Computed values

crystal	case	theory	remark	energy change on moving the solute from a substitutional site in bulk IrAl to the most stable segregation site [eV]
P substituting for Al at the Σ3 (111)[1-10] symmetric tilt grain boundary in IrAl with the CsCl structure	1 solute atom per 0.62 nm²	r²SCAN	not checked against measurements	-2.35